In_6 cluster on the clean m-HfO2(-111) surface, lowest-energy 3D or upright configuration by r²SCAN+rVV10 → r_min(In-In) within the cluster 2.92 angstrom, distance to the nearest surface O atom 2.19 angstrom, Bader net charge on the supported cluster (positive = electron-deficient) 0.65 e, sum of the Hirshfeld spin moments of the cluster atoms 0.0 μB, adhesion energy relative to the free cluster frozen in its supported geometry (positive = bound) 4.49 eV
amorphous In-Ga-Zn oxide (In:Ga:Zn = 1:2:1), In atom (bonded to 5 O; to 4 O without the defect; 3.36 Å from the defect) at interstitial H (charge -1; as H on metal; nearest metals In at 1.8 Å, In at 2.6 Å, In at 3.2 Å, In at 3.4 Å and Ga at 3.4 Å) by LAK on r²SCAN geometries (remark: such values missed their lab check, which had only other elements; a learned potential made the glass; usually not the lowest form at this charge) → ¹¹⁵In quadrupole coupling C_Q (eQV_zz/h) -325 MHz
*CNH → *CN + *H over Ru(10-11) by optB88-vdW//rev-vdW-DF2 (remark: not checked against measurements) → ΔE of reaction with adsorbates at infinite separation -0.28 eV
TiN(100) (clean surface), N atom (in C6H18HfN3; bonded to 2 C and Hf) of the adsorbed product of the step Hf(NMe2)4 → Hf(NMe2)3* + NMe2*, areal coverage of 0.86 per square nanometer by r²SCAN ΔSCF on r²SCAN+rVV10 geometries (remark: not checked against measurements; the program warned about the relaxation's electronic state; the product may have lower forms; the hole is probably overscreened in this small cell) → N 1s core-electron binding energy shift (ΔCEBE) from N attached to 2 C and one Hf in an isolated Hf(NMe2)4 molecule after adding the work function of the surface without adsorbate -1.06 eV, final-state (screening) part of the N 1s shift (relative to N bonded to 2 C and Hf in gaseous Hf(NMe2)4, after adding the adsorbate-free surface's work function) -1.75 eV
F_O in a-InGaZnO4, fourfold O site in the pristine host, with Ga at 1.92 Å and Zn at 1.94, 1.99 and 2.06 Å by HSE06 (remark: a learned potential made the glass; not checked against measurements; one site in one model) → reaction energy for filling the oxygen vacancy with ½F2 (charge state 0 → +1, Fermi level at the CBM, negative if favorable) -4.30 eV, reaction energy for filling the oxygen vacancy with ½F2 (charge state +2 → +1, Fermi level at the CBM, negative if favorable) -4.81 eV
Rh(acac)(CO)2 adsorbed on Rh(111) precovered with 10.2 O per nm², 1.57 nm² cell, acac: acetylacetonate by rev-vdW-DF2 → longest C-C bond length in the adsorbate 1.50 angstrom, length of the Rh–O bond in the adsorbed state 2.03 angstrom, longest C–O bond in the adsorbed species 1.29 angstrom, length of the Rh–C bond in the adsorbed state 1.86 angstrom
Cl/Si(100)-(2×1) (1 ML, one Cl per dimer atom), In atom (in C2H6In; bonded to 2 C, and to Cl of the surface) of reacted InMe3 (split into C2H6ClIn (with Cl from the slab, with no bond to the surface) and CH3 (on Si)), areal coverage of 0.85 per square nanometer by PBEsol ΔSCF on r²SCAN+rVV10 geometries (remark: its lab check passed, but had no case like this; its calibration, in a metal, may not carry over; other products may be lower) → In 3d5/2 BE (vs. E_vac of the adsorbate-free surface, one-point calibration to experiment) 450.31 eV
α-quartz silica, pair made of a gallium-for-silicon substitution and a phosphorus-for-silicon substitution, charge -1, spin 1/2, about C1 symmetry, nucleus: O with 2 Si at 1.62 Å, 4.13 Å from the atom with the most spin by DD-PBE0 on HSE06 geometries (remark: this charge is never the stable one) → isotropic hyperfine interaction with the oxygen-17 nucleus -5.00 MHz, uniaxial hyperfine constant b of the oxygen-17 nucleus (A∥ = a + 2b) -1.64 MHz, oxygen-17 quadrupole coupling constant (QCC) -5.04 MHz, Voronoi spin population of the atom 0.009 electrons
isolated Ar⁰–Tc⁰ atom pair, energies in the center-of-mass system, collision at zero impact parameter, lowest state found by scalar-relativistic MP2 (remark: not checked against measurements) → classical turning point at 1 eV 2.349 angstrom, classical turning point at 3 eV 1.977 angstrom, classical turning point at 10 eV 1.621 angstrom, classical turning point at 30 eV 1.335 angstrom, classical turning point at 100 eV 1.038 angstrom, classical turning point at 300 eV 0.805 angstrom
Σ99 (557)[1-10] symmetric tilt grain boundary in rock-salt MgO by PBEsol (remark: not checked against measurements) → work of separation, W_sep 2.97 J m⁻²
amorphous Si3N4 surface with 4.3 NH2 and 4.3 NH groups per nm², O atom (bonded to Ru; accepting 2 H bonds from N) of intact adsorbed RuO4, areal coverage of 0.86 per square nanometer by r²SCAN+rVV10 (remark: one small patch, and a learned potential made the glass; the surface is metastable, as it has a lower form; a bond of the surface opens) → bonded O–Ru distance 1.70 angstrom, d_min(H···A) for H-bonds accepted from N 1.97 angstrom, z coordinate relative to the highest non-hydrogen atom of the slab without adsorbate 0.6 angstrom
self-trapped holes (a peroxide at charge +2) in amorphous In-Ga-Zn oxide (In:Ga:Zn = 10:1:1), on atoms within a few Å of an O site at the top of the valence band, originally bonded to Zn at 1.87 Å, In at 2.05 Å, In at 2.32 Å by HSE06 (relaxed in HSE06) (remark: a learned potential made the glass; not checked against measurements, and a related check on crystals missed; one site in one model) → U_eff -0.53 eV
bare Ta(110), C atom (in C2H5O; bonded to 2 H, O and C) of reacted EtOH (split into C2H5O (on Ta) and H (on Ta)), coverage 0.81 per nm² by RPBE ΔSCF on r²SCAN+rVV10 geometries (remark: other products may be lower) → binding energy Eb of the carbon 1s level with respect to the Fermi energy after calibration to one experimental line 286.30 eV
aqueous cleavage of the Ti-N bond of Ti(OH)3-NHTi(OH)3 (a cluster model of the oxidised surface of a nitride of Ti) by oxalic acid, 3 additional explicit water molecules, 1 M etchant, pathway in which the metal first binds the incoming group by ωB97M-V/SMD//B3LYP-D4 (remark: this method missed its lab check; the change with temperature is unreliable; rough, as its top isn't a saddle; the metal has fewer neighbors than in many solids, so may react far more easily than its film; the metal may hold too few waters; ωB97M-V's barriers on metals are below measured ones; forms with a further bridge, which can be much lower, were left out) → effective activation Gibbs energy at 80 °C (maximum rise above the lowest preceding minimum, reactants included) 72.5 kJ/mol, log10 of the per-bond transition state theory rate in s⁻¹ at 80 °C in 1 M etchant 2.1
gas-phase ion-pair dissociation e⁻ + NbF5(OH2) → NbF4(OH2)⁺ + F⁻ + e⁻ by ωB97M-V//ωB97X-D3(BJ) (remark: not checked against measurements) → thermodynamic threshold (T = 0 K) 9.35 eV
(010) facet of YF3, reaction Y* + 3 F* + 2 H2(g) → Y vacancy + YH2F(g) + 2 HF(g) at a top Y atom (originally bonded to 8 F), 1.66 nm² surface cell by rev-vdW-DF2//r²SCAN+rVV10 (remark: r2SCAN+rVV10 missed its lab check on which materials etch) → overall reaction energy per atom removed 10.43 eV
ZrO2 (polar orthorhombic Pca2₁) doped with Y on 6.25% of the cation sublattice and charge-balanced by vacancies on 1.56% of O sites, epitaxially strained to the (001) plane of the polar phase at -2% biaxial strain, in its own lowest-energy orientation, single Zr30Y2O63 SQS by r²SCAN+rVV10 → average QTAIM atomic charge of Y 2.24 e, average QTAIM atomic charge of Zr 2.68 e, average QTAIM atomic charge of O -1.35 e
substitutional Ni at a lattice site 2.3 Å below the stepped Mo(321) surface by BEEF-vdW on rescaled rev-vdW-DF2 geometries (remark: the same calculation in rev-vdW-DF2 missed its lab check on pure metals) → substitutional formation energy referenced to ferromagnetic solid Ni and to solid Mo 0.93 eV, solute segregation energy (zero at the corresponding site 4.0 Å deep, negative where this site is more stable) 0.11 eV
surface reaction NH3(ads) + O(ads) → NH2(ads) + OH(ads) on Al/Sc-terminated Al3Sc(111) by optB88-vdW//rev-vdW-DF2 (remark: not checked against measurements) → ΔE of reaction with adsorbates at infinite separation 0.72 eV
Be and Zr co-doped wurtzite AlN (12.5% and 12.5% of cation sites, respectively), zero pressure, one Al36Be6Zr6N48 SQS, single-domain state by r²SCAN+rVV10 (remark: this method missed its lab check; linear only in small strains; functionals disagree widely) → piezoelectric charge constant d33 6.0 pm/V, clamped-film piezoelectric coefficient d33,f along c 3.02 pm/V
single Cu adatom on Ge(100)-(2×1):H (1 H per Ge dimer atom) by transition-state theory on r²SCAN+rVV10 (remark: this method missed its lab check on barriers; the adatom is metastable, as it's lower once it enters or rearranges the surface) → jump rate per path in the next-easiest direction after the easiest at 25 °C 830000 s⁻¹, jump rate per path in the next-easiest direction after the easiest at 100 °C 1.6e+07 s⁻¹, jump rate per path in the next-easiest direction after the easiest at 250 °C 4.4e+08 s⁻¹, jump rate per path in the next-easiest direction after the easiest at 400 °C 2.8e+09 s⁻¹
wurtzite-phase ZnO (0001) layer between two grounded Ru (0001) contacts, 8 cation planes thick, hcp Ru strained to fit the film, abrupt single-domain model by r²SCAN+rVV10 (remark: the same calculation in HSE06 missed its lab check; carriers spilled into the film in r2SCAN+rVV10, so barriers and fields reflect a pinned band edge, not the interface) → electron Schottky barrier height with polarization pointing away from the interface -0.75 eV, electron Schottky barrier height with polarization pointing toward the interface 0.32 eV, p-type Schottky barrier with polarisation pointing away from the interface 1.93 eV, hole barrier Φh at the interface with positive bound polarization charge 0.87 eV
carbon (C) [Fd-3m], nickel substitutional, net spin moment: 0 μB for charge +2, 1 μB for charge +1 by HSE06 (remark: such energies were too low in their lab check) → vertical luminescence energy for conduction-band electron capture, initial defect charge +2 4.82 eV, optical ionization energy (vertical) for hole detrapping from charge +2 0.48 eV
gaseous BiF2, name: bismuth difluoride by ωB97M-V//ωB97X-D3(BJ) → energy change on structural relaxation of the cation after vertical ionization -0.13 eV
gas-phase dissociation HfCl(NMe2)⁻ → HfCl + NMe2⁻ by ωB97M-V//ωB97X-D3(BJ) (remark: not checked against measurements) → 0 K dissociation energy 4.12 eV
the reaction NH2* → NH* + H* on Si-terminated MnP-type RhSi(011) (axes b < a < c) by harmonic transition-state theory on r²SCAN+rVV10//rev-vdW-DF2 (remark: the same calculation in rev-vdW-DF2 missed its lab check on barriers) → log10 of the forward rate constant in s⁻¹ at 200 °C -6.7, log10 of the forward rate constant in s⁻¹ at 300 °C -3.3, log10 of the forward rate constant in s⁻¹ at 400 °C -1.0, lg(k_rev/s⁻¹) at 300 °C, site-normalised, unit coverages 8.2
non-crystalline HfO2 confined between the (001) faces of two TiN electrodes, O atom (bonded to 4 Hf at 2.16 to 2.37 Å; 4.4 Å into the amorphous HfO2 from the electrode's outer plane) in a stack by LAK ΔSCF on r²SCAN geometries (remark: atoms' shifts narrowly missed their lab check; one small model of the interface; the stack has a lower, rebuilt form; the shift's zero is unsure by a few tenths of an eV) → O 1s core-electron binding energy shift (ΔCEBE), zeroed at the mean for amorphous HfO2 lying 3 to 5.5 Å from the metal 0.39 eV
the reaction Ta(NH3)Br* → Ta(HBr)(NH2)* on N-terminated ε-TaN(10-11) by harmonic transition-state theory on RPBE//rev-vdW-DF2 → log10 of the forward rate constant in s⁻¹ at 200 °C -6.1, log10 of the forward rate constant in s⁻¹ at 300 °C -2.7, log10 of the forward rate constant in s⁻¹ at 400 °C -0.2, log10 of the reverse rate coefficient in s⁻¹ at 300 °C 10.6
Mg/Hf co-doped rocksalt AlN with 4.17% Mg and 4.17% Hf on the cation sites, stress-free, Al44Mg2Hf2N48 SQS supercell, one configuration by HSE06 on r²SCAN+rVV10 geometries (remark: the same calculation in r2SCAN+rVV10 missed its lab check) → total energy relative to the wurtzite structure 259.6 meV per formula unit
gaseous S(O)H⁺, singlet, cation of: hydridooxosulfur by ωB97X-D3(BJ) → Hirshfeld charge q(S) 0.81 e, Hirshfeld charge q(O) 0.02 e, Hirshfeld charge q(H) 0.16 e
gaseous OsO2F, name: fluorodioxoosmium by r²SCAN-D4//ωB97X-D3(BJ) (remark: not checked against measurements) → IE_v 10.30 eV, IE_ad 10.15 eV, vertical electron affinity (VEA) 2.04 eV, EA (adiabatic) 2.29 eV, vertical detachment energy of the anion 2.57 eV
Cu substituting on the Si site at the (211) twin interface in C11b-type WSi2, solute concentration at the boundary of 1 atom/0.85 nm² by RPBE (remark: not checked against measurements) → min E_seg vs. substitutional solute in bulk WSi2 (E_seg < 0: segregation favored) -0.60 eV